Calculated properties

When the sulfur-oxygen pair (S$_{P}$–O$_{P}$) in zinc-blende InP [F$\bar{4}$3m] (charge +1, spin 1/2, about Cs symmetry, nucleus: P with 4 In at 2.55 to 2.58 Å, 2.58 Å from the atom with the most spin, mean of 2 alike) is calculated with hybrid DFT (HSE06) (remark: this charge is never the stable one; the isotropic part lacks core polarization), the isotropic ³¹P hyperfine coupling a is 117 MHz and the axial ³¹P hyperfine coupling b (A∥ = a + 2b) is 14.2 MHz. We ran PBEsol on HSE06 geometries on Pd on Ga's site in zinc-blende GaP [F-43m] (charge 0, spin 3/2, about Td symmetry, nucleus: P with 1 Pd at 2.36 Å and 3 Ga at 2.36 Å, 2.36 Å from the atom with the most spin, mean of 4 alike) (remark: the ground state is unsure; the isotropic part lacks core polarization; in a test radical the isotropic part was over 25% off the all-electron value) and found that its isotropic ³¹P hyperfine coupling a is 69.8 MHz and its axial ³¹P hyperfine coupling b (A∥ = a + 2b) is 24.7 MHz.